We ran PBEsol on Ga2W5Hf [No. 115] and found that its heat of formation is 0.00 eV/atom.

When NbV3C2N2 [No. 25] is calculated with LDA (remark: doubtful: it includes the strain energy of another functional's geometry), the heat of formation is -0.94 eV/atom.

When Al2CuPd [No. 225] is calculated with AM05, the heat of formation is -0.56 eV/atom.

We ran r2SCAN on Hf2SrBa3S8 [No. 5] and found that its heat of formation is -2.15 eV/atom.

When InAgCaSi2 [No. 119] is calculated with HSE06, the heat of formation is -0.16 eV/atom.

When CuCNSe [P63mc] is calculated with r²SCAN+D3(BJ), the heat of formation is 0.26 eV/atom.

When A15 W3Si [Pm-3n] is calculated with RPA@PBEsol (remark: doubtful: it includes the strain energy of another functional's geometry), the heat of formation is -0.02 eV/atom.

When Sc2AsSe [No. 123] is calculated with PBEsol, the heat of formation is -1.60 eV/atom.

We ran MS2 on Zn3STe2 [Imm2] (remark: doubtful: it includes the strain energy of another functional's geometry) and found that its heat of formation is -0.51 eV/atom.

When GaIn2Cu3Te6 [No. 8] is calculated with r2SCAN, the heat of formation is -0.30 eV/atom.

When PdNb2 [No. 140] is calculated with HSE06, the heat of formation is -0.12 eV/atom.

When MgZn4SeTe4 [R3m] is calculated with HSE06, the heat of formation is -0.72 eV/atom.

When SnCo4Ag [No. 216] is calculated with HSE06 (remark: doubtful), the heat of formation is -0.04 eV/atom.

When MoMgSrCaO6 [No. 216] is calculated with MS0, the heat of formation is -2.78 eV/atom.

When MoHf [No. 35] is calculated with PET-OMAD-S (machine-learned potential), the heat of formation is 0.09 eV/atom.

We ran r²SCAN+D3(BJ)+SOC on Mg2Zn2SSe3 [R3m] and found that its heat of formation is -1.16 eV/atom.

When PtTeBr2 [No. 11] is calculated with TPSS (remark: doubtful: it includes the strain energy of another functional's geometry), the heat of formation is -0.35 eV/atom.

When Tl4H4Te3Se [P1] is calculated with r²SCAN+rVV10 (remark: doubtful: it includes the strain energy of another functional's geometry), the heat of formation is -0.07 eV/atom.

When Ti5Zr3N4 [No. 44] is calculated with HSE06, the heat of formation is -1.35 eV/atom.

We ran TPSS on AuPdPtLa [No. 47] and found that its heat of formation is -0.72 eV/atom.

When K2H2Se [No. 15] is calculated with r2SCAN, the heat of formation is -0.78 eV/atom.

We ran PBEsol+D3(BJ) on CaCs2Cl4 [No. 139] and found that its heat of formation is -2.39 eV/atom.

We ran r²SCAN+D3(BJ)-ATM on Ta2Ca4O9 [No. 176] and found that its heat of formation is -3.34 eV/atom.

When In2PBi [No. 122] is calculated with optB88-vdW (remark: doubtful: it includes the strain energy of another functional's geometry), the heat of formation is -0.08 eV/atom.